* As4 Ba3 Sn2 [P2_1/c, No. 14]: r2SCAN+rVV10 G 24 GPa, modulus of elasticity in tension 60 GPa
* Ni1 O6 Te1 Ti1 [P4_2nm, No. 102]: r2SCAN+U G 97 GPa, modulus of elasticity in tension 251 GPa
* Fe3 Ga4 [C2/m, No. 12]: r2SCAN G 66 GPa, modulus of elasticity in tension 169 GPa
* Li1 Rh1 Si1 [P4/nmm, No. 129]: r2SCAN G 38 GPa, modulus of elasticity in tension 97 GPa
* Cr5 Si1 [P-3m1, No. 164]: r2SCAN G 114 GPa, modulus of elasticity in tension 258 GPa
* B1 Rh2 [Pnma, No. 62]: r2SCAN G 58 GPa, modulus of elasticity in tension 160 GPa
* cubic spinel ZnIn2O4: r2SCAN+rVV10 G 64 GPa, modulus of elasticity in tension 169 GPa
* PdPt2Sb2 [R-3m]: r2SCAN+rVV10 G 34 GPa, modulus of elasticity in tension 94 GPa
* NaFeN [P63mc]: r2SCAN G 26 GPa, modulus of elasticity in tension 69 GPa
* Ti6GaC [R-3]: r2SCAN G 61 GPa, modulus of elasticity in tension 158 GPa
* Sc5 Si4 [Pnma, No. 62]: PBEsol G 56 GPa, modulus of elasticity in tension 141 GPa
* ZnSc2S4 [Fd-3m]: r2SCAN G 37 GPa, modulus of elasticity in tension 97 GPa
* CdSnBiSb [R3m]: r2SCAN+rVV10 G 9 GPa, modulus of elasticity in tension 25 GPa
* Ag1 In3 Na2 [Pmm2, No. 25]: r2SCAN+rVV10 G 18 GPa, modulus of elasticity in tension 47 GPa
* Ag3 Li17 Sn6 [P31m, No. 157]: r2SCAN+rVV10 G 23 GPa, modulus of elasticity in tension 54 GPa
* Ca1 O7 P2 V1 [P-1, No. 2]: r2SCAN+U G 49 GPa, modulus of elasticity in tension 122 GPa
* Cr2 Mg1 Se4 [Fd-3m, No. 227]: r2SCAN G 29 GPa, modulus of elasticity in tension 77 GPa
* Co1 Cu1 Sn2 Zr2 [P-4m2, No. 115]: r2SCAN G 75 GPa, modulus of elasticity in tension 188 GPa
* ordered GaTe0.25Se0.75 [Cm, No. 8]: r2SCAN+rVV10 G 18 GPa, modulus of elasticity in tension 45 GPa
* Mg1 O6 Ta2 [Pbcn, No. 60]: r2SCAN G 84 GPa, modulus of elasticity in tension 213 GPa
* Ge1 S2 Tl1 [Pnma, No. 62]: r2SCAN G 10 GPa, modulus of elasticity in tension 26 GPa
* Pd3 Se8 [R-3, No. 148]: r2SCAN G 12 GPa, modulus of elasticity in tension 35 GPa
* Al16 Ga8 In7 O48 W1 [C2, No. 5]: r2SCAN G 66 GPa, modulus of elasticity in tension 169 GPa
* Mg1 Na1 O6 W1 Y1 [P2_1, No. 4]: r2SCAN G 78 GPa, modulus of elasticity in tension 197 GPa
* Ir1 O6 Y3 [R-3, No. 148]: r2SCAN G 37 GPa, modulus of elasticity in tension 99 GPa
* In4 Pu1 [Imma, No. 74]: r2SCAN G 22 GPa, modulus of elasticity in tension 59 GPa
* Zn4Cr3P8O28Se [P1]: r2SCAN+U G 35 GPa, modulus of elasticity in tension 89 GPa
* Ge1 Lu1 Pt2 [Cmcm, No. 63]: r2SCAN G 64 GPa, modulus of elasticity in tension 170 GPa
* Ca24Co5CrO36 [P-3]: r2SCAN+U G 70 GPa, modulus of elasticity in tension 176 GPa
* C6 Mn2 Tb3 [P6_3/m, No. 176]: r2SCAN G 66 GPa, modulus of elasticity in tension 171 GPa
* Ni4 Sc3 Si4 [Immm, No. 71]: r2SCAN G 102 GPa, modulus of elasticity in tension 249 GPa
* AgSc6S4 [Cmcm]: r2SCAN G 52 GPa, modulus of elasticity in tension 131 GPa